| crystal | space group | theory | absorption cross section per unit volume of a small sphere in water from 400 to 700 nm [μm²/μm³] | absorption cross section per unit volume of a small sphere in water from 700 to 1350 nm [μm²/μm³] |
|---|---|---|---|---|
| Hf2PtAu6 | C2/m | DFT-r2SCAN | 13 | 5.3 |
| Sc3Ru3AsP2 | P-62m | DFT-r2SCAN | 11 | 5.9 |
| Sr5Mg4In | P4/mmm | DFT-r2SCAN | 34 | 9.1 |
| LaIrPd2Al4 | R-3m, No. 166 | DFT-r2SCAN | 22 | 6.3 |
| Hf2Ir2Au | P4/mbm, No. 127 | DFT-r2SCAN | 15 | 5.6 |
| C14 TiZn2 | P63/mmc, No. 194 | DFT-r2SCAN | 18 | 4.8 |
| Sc3NiIr | Pmmn, No. 59 | DFT-r2SCAN | 15 | 5.9 |
| BaPd5Ga2 | Immm, No. 71 | DFT-r2SCAN | 15 | 5.3 |
| ScAgBi2 | P4/mmm | DFT-r2SCAN | 17 | 4.8 |
| MnFe3Co4 | Im-3m, No. 229 | DFT-r2SCAN | 12 | 5.2 |
| Ag4In3Sn | Pmm2, No. 25 | DFT-r2SCAN | 8.8 | 2.3 |
| Pt3Rh2Se10 | P-3m1, No. 164 | r²SCAN+rVV10 | 13 | 5.0 |
| Pa2H5 | Ibam, No. 72 | DFT-r2SCAN | 24 | 5.8 |
| ScCuSi | P21/m, No. 11 | DFT-r2SCAN | 13 | 4.0 |
| Nb6O13 | C2/m, No. 12 | DFT-r2SCAN | 12 | 7.7 |
| SrY4S5 | C2/m, No. 12 | DFT-r2SCAN | 55 | 5.1 |
| Y2PtSi | P21/m | DFT-r2SCAN | 22 | 5.0 |
| La2MgIr4Sb3 | P-4m2, No. 115 | DFT-r2SCAN | 15 | 6.6 |
| Mg5Ga6 | P63/mcm | DFT-r2SCAN | 8.1 | 2.6 |
| La2RuGa2 | C2/m, No. 12 | DFT-r2SCAN | 15 | 4.5 |
| YTaRu2 | P4/mmm | DFT-r2SCAN | 10 | 4.6 |
| Ni5GeP2 | Immm | DFT-r2SCAN | 21 | 5.6 |
| BaMg2 | Fd-3m, No. 227 | DFT-r2SCAN | 30 | 5.2 |
| Hf3Ni4Ge4 | Immm, No. 71 | DFT-r2SCAN | 12 | 4.5 |
| YCo6Si6 | P6/mmm, No. 191 | DFT-r2SCAN | 12 | 4.7 |
| W2OsB2 | Pnnm, No. 58 | DFT-r2SCAN | 11 | 3.6 |
| ZrNb3Sn2C2 | P3m1, No. 156 | DFT-r2SCAN | 14 | 5.8 |
| Sr2Rh | Fm-3m, No. 225 | DFT-r2SCAN | 27 | 3.5 |
| Cu5Zn4 | I4/mmm, No. 139 | DFT-r2SCAN | 23 | 0.48 |
| CaNi2Sn2 | C2/m, No. 12 | DFT-r2SCAN | 23 | 6.7 |
| Y2MgSnC | P4/mmm, No. 123 | DFT-r2SCAN | 12 | 4.7 |
| Sr2MgSn6 | P-3m1, No. 164 | DFT-r2SCAN | 12 | 4.4 |